DFT results

Q: What does B3LYP-D4/C-PCM with no outer waters give for [Cu(C7H3NO4)(H2O)]⁻(aq) (distorted T-shaped, singlet, ligand bound by 1 carboxyl O and 1 ring N; ligand, in any protonation state: dipicolinate)?
A: The Cu–O(carboxyl) distance is 1.961 angstrom, the Cu-N(ring) coordination bond length is 2.201 angstrom and the Cu–O(H2O) bond length is 1.964 angstrom.

Q: What does B3LYP-D4/C-PCM with no outer waters give for the water-solvated [Cu(C7H5O2)(H2O)2] complex (T-shaped, singlet, ligand bound by 1 carboxyl O; ligand, in any protonation state: benzoate)?
A: The Cu–O(carboxyl) distance is 1.909 angstrom, the length of the shortest Cu–OH₂ bond is 1.966 angstrom and the max. copper–water bond length r(Cu–Ow) is 2.380 angstrom.

Task: estimate the B3LYP-D4/C-PCM with no outer waters result for aqueous [Cu(C3H2O4)(H2O)2]⁻ (T-shaped, singlet, ligand bound by 1 carboxyl O; ligand, in any protonation state: malonate).
Answer: Cu–O(carboxyl) distance 1.919 angstrom, length of the shortest Cu–OH₂ bond 1.963 angstrom and max. copper–water bond length r(Cu–Ow) 2.362 angstrom

Task: estimate the B3LYP-D4/C-PCM with no outer waters result for [Cu(C3H6NO2)(H2O)4]⁺ dissolved in water (octahedral, doublet, ligand bound by 1 amine N and 1 carboxyl O; ligand, in any protonation state: L-alaninate).
Answer: Cu–O(carboxyl) distance 1.966 angstrom, Cu–N(amine) bond length 2.000 angstrom, length of the shortest Cu–OH₂ bond 2.046 angstrom and max. copper–water bond length r(Cu–Ow) 2.421 angstrom